Calculated properties

Crystal  System  Functional  Remark  Fermi level position above the GaN VBM where the stable charge state changes between +2 and +1 [eV]
an N vacancy near the interface of Si3N4 on the polar faces of GaN  1.2 Å into the amorphous Si3N4 from interface 1, the Ga face, (0001), of GaN against Si3N4  HSE06  one site in one model; a metastable level; the glass itself may hold the carrier; this method missed its lab check  0.56